Computed values

Within GGA-PBEsol, RhIrBaP2 [I-4m2, no. 119] is found to have a DOS within ~0.4 eV of EF of 0.521 states/eV per atom.